DFT results

Cu1 Ni3 Pd1 (C2/m) was studied in r²SCAN, where its Ni 3d PDOS at EF (states/eV/Ni atom) equals 1.19, its Pd 4d PDOS at EF (states/eV/Pd atom) equals 0.48 and its Cu 3d PDOS at EF (states/eV/Cu atom) equals 0.26.
Within r²SCAN, Al8 La3 Y1 (P3m1) is found to have a La 5d PDOS at EF (states/eV/La atom) of 0.91, a La 4f PDOS at EF (states/eV/La atom) of 0.11, an Y 4d PDOS at EF (states/eV/Y atom) of 1.05 and an Al 3p PDOS at EF (states/eV/Al atom) of 0.35.
Within r²SCAN, Ag1 Au1 Sc2 (Fm-3m) is found to have a Sc 3d PDOS at EF (states/eV/Sc atom) of 0.79, an Ag 4d PDOS at EF (states/eV/Ag atom) of 0.064 and an Au 5d PDOS at EF (states/eV/Au atom) of 0.085.
Within r²SCAN, La2 Mg1 Sr1 (Immm) is found to have a Sr 4d PDOS at EF (states/eV/Sr atom) of 0.69, a La 5d PDOS at EF (states/eV/La atom) of 1.29 and a La 4f PDOS at EF (states/eV/La atom) of 0.085.
Cl6 F2 Mn1 (C2/m) was studied in r2SCAN+rVV10, where its Mn 3d PDOS at EF (states/eV/Mn atom) equals 0.66, its Cl 3p PDOS at EF (states/eV/Cl atom) equals 0.41 and its F 2p PDOS at EF (states/eV/F atom) equals 0.17.
Within r²SCAN, Cr2RhB2 (Immm) is found to have a Cr 3d PDOS at EF (states/eV/Cr atom) of 0.68, a Rh 4d PDOS at EF (states/eV/Rh atom) of 0.49 and a B 2p PDOS at EF (states/eV/B atom) of 0.13.
Within r²SCAN, Ge2 Nb1 Ti1 Y2 (P-4m2) is found to have an Y 4d PDOS at EF (states/eV/Y atom) of 0.49, a Ti 3d PDOS at EF (states/eV/Ti atom) of 0.83, a Nb 4d PDOS at EF (states/eV/Nb atom) of 0.77, a Ge 4s PDOS at EF (states/eV/Ge atom) of 0.004 and a Ge 4p PDOS at EF (states/eV/Ge atom) of 0.10.
Within r²SCAN, B1 Cr1 Pt1 (Cmcm) is found to have a Cr 3d PDOS at EF (states/eV/Cr atom) of 0.65, a Pt 5d PDOS at EF (states/eV/Pt atom) of 0.40 and a B 2p PDOS at EF (states/eV/B atom) of 0.098.
Au4 Ca1 Sr1 Zn2 (R-3m) was studied in r²SCAN, where its Sr 4d PDOS at EF (states/eV/Sr atom) equals 0.47, its Ca 3d PDOS at EF (states/eV/Ca atom) equals 0.31, its Au 5d PDOS at EF (states/eV/Au atom) equals 0.050 and its Zn 3d PDOS at EF (states/eV/Zn atom) equals 0.005.
B2 La1 Rh2 (Fddd) was studied in r²SCAN, where its La 5d PDOS at EF (states/eV/La atom) equals 0.62, its La 4f PDOS at EF (states/eV/La atom) equals 0.069, its Rh 4d PDOS at EF (states/eV/Rh atom) equals 0.31 and its B 2p PDOS at EF (states/eV/B atom) equals 0.21.
Al1 C1 Cr1 V1 (R3m) was studied in r²SCAN, where its V 3d PDOS at EF (states/eV/V atom) equals 0.92, its Cr 3d PDOS at EF (states/eV/Cr atom) equals 1.00, its Al 3p PDOS at EF (states/eV/Al atom) equals 0.11 and its C 2p PDOS at EF (states/eV/C atom) equals 0.070.
Within r²SCAN, TiCoPtCu (Pmmm) is found to have a Ti 3d PDOS at EF (states/eV/Ti atom) of 0.47, a Co 3d PDOS at EF (states/eV/Co atom) of 0.24, a Pt 5d PDOS at EF (states/eV/Pt atom) of 0.065 and a Cu 3d PDOS at EF (states/eV/Cu atom) of 0.082.
C1 N3 V6 (R3) was studied in r²SCAN, where its V 3d PDOS at EF (states/eV/V atom) equals 0.66, its C 2p PDOS at EF (states/eV/C atom) equals 0.048 and its N 2p PDOS at EF (states/eV/N atom) equals 0.051.
B2 LaAg was studied in r²SCAN, where its La 5d PDOS at EF (states/eV/La atom) equals 1.02, its La 4f PDOS at EF (states/eV/La atom) equals 0.12 and its Ag 4d PDOS at EF (states/eV/Ag atom) equals 0.065.
Within r²SCAN, Ag1 Au6 Cr1 (P4/mmm) is found to have a Cr 3d PDOS at EF (states/eV/Cr atom) of 0.25, an Ag 4d PDOS at EF (states/eV/Ag atom) of 0.024 and an Au 5d PDOS at EF (states/eV/Au atom) of 0.090.
Within r²SCAN, La2 Pt3 Si4 V1 (P-4m2) is found to have a La 5d PDOS at EF (states/eV/La atom) of 0.29, a La 4f PDOS at EF (states/eV/La atom) of 0.037, a V 3d PDOS at EF (states/eV/V atom) of 0.49, a Pt 5d PDOS at EF (states/eV/Pt atom) of 0.089 and a Si 3p PDOS at EF (states/eV/Si atom) of 0.15.